Simulation summary

compound	symmetry	functional	result
CrCuAl2	P4/mmm, tetragonal	r2SCAN	avg. Bader vol. (Cr) 15.1 Å³; avg. Bader vol. (Cu) 17.3 Å³; avg. Bader vol. (Al) 11.0 Å³
RbLiMgO2	C2/m, monoclinic	r2SCAN	avg. Bader vol. (Rb) 23.5 Å³; avg. Bader vol. (Li) 2.9 Å³; avg. Bader vol. (Mg) 5.2 Å³; avg. Bader vol. (O) 18.9 Å³
Hf3O3N2	Cm	r2SCAN	avg. Bader vol. (Hf) 10.7 Å³; avg. Bader vol. (O) 15.7 Å³; avg. Bader vol. (N) 16.0 Å³
AuSb2As	Cm, monoclinic	r2SCAN	avg. Bader vol. (Au) 24.0 Å³; avg. Bader vol. (Sb) 24.7 Å³; avg. Bader vol. (As) 22.9 Å³
CrMoO3	R-3, rhombohedral	r²SCAN+U	avg. Bader vol. (Cr) 7.7 Å³; avg. Bader vol. (Mo) 11.9 Å³; avg. Bader vol. (O) 11.4 Å³
Ba2Au5Ge	Imm2, orthorhombic	r2SCAN	avg. Bader vol. (Ba) 27.5 Å³; avg. Bader vol. (Au) 29.4 Å³; avg. Bader vol. (Ge) 17.7 Å³
C16H16BeN2O3	P-1	r²SCAN+rVV10	avg. Bader vol. (N) 13.0 Å³; avg. Bader vol. (H) 5.9 Å³; avg. Bader vol. (Be) 1.4 Å³; avg. Bader vol. (C) 10.4 Å³; avg. Bader vol. (O) 17.3 Å³
C6H8Cl2N2Pd	P2/c, monoclinic	r²SCAN+rVV10	avg. Bader vol. (N) 11.5 Å³; avg. Bader vol. (H) 5.2 Å³; avg. Bader vol. (Pd) 17.1 Å³; avg. Bader vol. (C) 10.6 Å³; avg. Bader vol. (Cl) 31.2 Å³